DFT results

We ran transition-state theory on r2SCAN-D4//PBE0-D3(BJ) on the gas-phase reaction GeH3(NHMe) → GeH2 + MeNH2 (remark: not checked against measurements) and found that its log10 of the high-pressure-limit rate constant in s⁻¹ at 200 °C is -10.0, its log10 of the high-pressure-limit rate constant in s⁻¹ at 300 °C is -5.9 and its log10 of the high-pressure-limit rate constant in s⁻¹ at 400 °C is -3.0. When the process SiHCl2Br(g) + e⁻ → SiHClBr(g) + Cl⁺(g) + 2e⁻ is calculated with ωB97M-V//ωB97X-D3(BJ) (remark: not checked against measurements), the thermodynamic threshold (T = 0 K) is 17.72 eV. We ran HISS on an N DB with two Si back bonds near the Si3N4/GaN interfaces on the polar faces (2.7 Å into the amorphous Si3N4 from interface 1, the Ga face, (0001), of GaN against Si3N4, total charge 0, reaction: N• + H2 → N-H + H) (remark: one path at one site in one model; the bonds that change differ from those named; the released atom ends up bonded, not free; not checked against measurements) and found that its Ea (forward) is 0.68 eV, its reverse activation energy is 2.27 eV and its energy difference between final and initial states, E_f − Ei is -1.60 eV. When anatase-phase TiO2 in which 1 Sc and 1 Sb replace Ti atoms in a cell of 8 formula units (lowest in energy of the configurations sampled, Cm structure relaxed to zero stress, undistorted anatase axes a ≤ b) is calculated with LDA (remark: the same calculation in PBEsol on the r2SCAN+rVV10 structure missed its lab check), the ε∞,aa is 6.06, the high-frequency dielectric constant along b is 5.95 and the cc component of the high-frequency dielectric tensor ε∞ is 5.61. When an isolated pair of neutral Tl and Pb atoms (lowest electronic state found, the interaction energy over the bare nuclei's repulsion) is calculated with scalar-relativistic r2SCAN (remark: not checked against measurements), the interatomic screening function at 1 Å separation is 0.00449 and the interatomic screening function at 1.1 Å separation is 0.00318. We ran HSE06 at r2SCAN's lattice on a vacancy of O next to interstitial H in rutile TiO2 (P42/mnm) (charge +1, C2v symmetry, local vibrational mode: the highest of 2) (remark: the perfect host has unstable modes in r2SCAN; the H fills the vacancy) and found that its harmonic frequency calculated in the 78-atom host supercell with one k-point is 1138 cm^-1. We ran r2SCAN+rVV10 on a surface N atom (bonded to 5 Ti, and to Ta of the adsorbate; 0.2 Å above the adsorbate-free surface's top heavy atom) beside intact adsorbed Ta(NMe2)5 on bare TiN(100) (coverage 0.86 per nm²) and found that its minimum bond distance r_min(N–Ti) is 2.14 Å, its max. N-Ti bond distance is 2.20 Å and its surface–adsorbate N–Ta bond length is 2.22 Å. We ran HSE06 on hexagonal Hf5GaSn3 (#193) (r²SCAN geometry) and found that its ballistic conductance per unit area across the (0001) plane is 0.469 ×10¹⁵ S/m², its ballistic conductance per unit area across the (10-10) plane is 0.273 ×10¹⁵ S/m², its ballistic conductance per unit area across the (11-20) plane is 0.276 ×10¹⁵ S/m² and its ballistic conductance per unit area across the (10-11) plane is 0.426 ×10¹⁵ S/m². We ran PW6B95-D3(BJ)//ωB97X-D3(BJ) on the reactant complex of the gas-phase protolysis WO2Cl2 + HCOOH → WO2(HCOO)Cl + HCl (singlet) (remark: not checked against measurements) and found that its enthalpy at 298 K with respect to the infinitely separated reactants is -59.3 kJ/mol. We ran PBEsol on HSE06 geometries on an oxygen divacancy in A-type La2O3 (charge -2, spin 1, on the O site with 6 La at a mean 2.73 Å and the O site with 4 La at a mean 2.39 Å, about Cs symmetry, nucleus: La with 7 O at 2.35 to 2.80 Å, 5.36 Å from the atom with the most spin, mean of 2 alike) (remark: hardly checked against measurements for such a metal; the orbital term is left out, and may be large; the isotropic part lacks core polarization) and found that its isotropic part of the ¹³⁹La hyperfine tensor is -5.34 MHz and its axial component T of the ¹³⁹La A-tensor (A∥ = a_iso + 2T) is 0.98 MHz. We ran r²SCAN on a vacancy on the oxygen sublattice in rutile SnO2 (#136) (charge +2, atom: Sn with 5 O at 1.97 to 2.05 Å, 2.3 Å from the defect) and found that its ground-state Bader charge of Sn is 2.48 e and its Sn Bader charge variation ΔQ with respect to the perfect lattice is -0.10 e. When an isolated pair of neutral Ni and Ru atoms (lowest electronic state found, spin-unrestricted) is calculated with scalar-relativistic r2SCAN, the spin-squared expectation value ⟨S²⟩ at 0.3 Å is 2.01, the spin-squared expectation value ⟨S²⟩ at 0.35 Å is 2.01, the spin-squared expectation value ⟨S²⟩ at 0.4 Å is 2.01, the spin-squared expectation value ⟨S²⟩ at 0.45 Å is 2.01, the spin-squared expectation value ⟨S²⟩ at 0.5 Å is 2.01 and the spin-squared expectation value ⟨S²⟩ at 0.6 Å is 2.03.